{"compound": "hydroxylated monoclinic HfO2(-111), with 2.3 terminal OH, 2.3 bridging OH and 2.3 H2O per nm²", "system": "one impact of a neutral 25 eV Ar atom, along the normal, straight-in line passing 1.16 Å from H (z = +0.2 Å) and 1.18 Å from O (z = −0.3 Å), z from the top, slab at 0 K, when the projectile feels its largest force", "method": "r2SCAN+rVV10 on r2SCAN geometries", "remark": "not checked against measurements; one trajectory, not a mean", "potential energy change ΔE_pot from the resting slab and far-off projectile [eV]": 16.20}